Computed values

Calculations on Pt3AlO2 (R-3m) with DFT-r2SCAN yield an E_form of -1.30 eV per atom. With DFT-r2SCAN, we obtain for Y4Rh7Ge6 (I4/mmm) a volume per atom of 17.8 Å3/atom. Calculations on TiTaMn₄ (P6₃mc, hexagonal) with DFT-r2SCAN yield an E_form of -0.08 eV per atom. With r2SCAN+U, we obtain for double perovskite CaMnTi₂O₆ (P4₂mc, tetragonal) a maximum on-site magnetic moment of 4.21 μ_B, a saturation magnetisation μ_0M_s of 0.00 T and an energy of the lowest non-ferromagnetic order relative to the ferromagnetic state of -5 meV per magnetic atom. Calculations on Mn₂Ga₂AlSi (Pmm2, orthorhombic) with DFT-r2SCAN (remark: the magnetic order is undecided) yield a net magnetization of 0.00 Bohr magnetons per atom. Calculations on GaWN₃ (Pmn2₁, orthorhombic) with DFT-r2SCAN yield an E_form of -0.25 eV per atom. Calculations on the (130) surface of Ti2P (Pnnm) with DFT-r2SCAN yield an E_vac − E_F of 4.20 eV. Calculations on FeTa₃O₆F₆ (R3̄, rhombohedral) with r2SCAN+U+rVV10 yield an E_form of -3.12 eV per atom. With DFT-r2SCAN, we obtain for Ca₃CSe (P6₃mc, hexagonal) a volume per atom of 28.0 Å3/atom. With DFT-r2SCAN, we obtain for CoNi₂Ge₂ (P2₁/m, monoclinic) a net magnetization of 0.00 Bohr magnetons per atom. With DFT-r2SCAN, we obtain for SrFe2S4 (I422) a volume per atom of 22.9 Å3/atom. Calculations on VMoF₈ (P1̄, triclinic) with r2SCAN+U+rVV10 (remark: the magnetic order is undecided) yield a maximum on-site magnetic moment of 1.53 μ_B, a saturation magnetisation μ_0M_s of 0.00 T and an energy of the lowest non-ferromagnetic order relative to the ferromagnetic state of 0.0 meV per magnetic atom. Calculations on α-NiS (P63/mmc) with r2SCAN+rVV10 yield a ρ of 5.43 g/cm³ and a cohesive energy per atom of 4.50 eV per atom. As measured, it has a density of 5.5 g/cm³ (NiAs type). As measured, NiS (millerite, R3m) has a cohesive energy of 4.12 eV per atom. Calculations on PtVO₂ (Cmc2₁, orthorhombic) with r2SCAN+U (remark: the magnetic order is undecided) yield a net magnetization of 0.27 Bohr magnetons per atom. With r2SCAN+rVV10, we obtain for Sn₂RuSe₆ (R3̄, rhombohedral) a ρ of 5.95 g/cm³, an energy above the convex hull of competing phases of 217 meV atom⁻¹ and a cohesive energy per atom of 3.58 eV per atom. Calculations on ordered Sn₀.₁₂₅Ge₀.₈₇₅P₂ (Pm, monoclinic) (start: r²SCAN) with GW (G0W0@r2SCAN) yield a theoretical bandgap of 1.80 eV.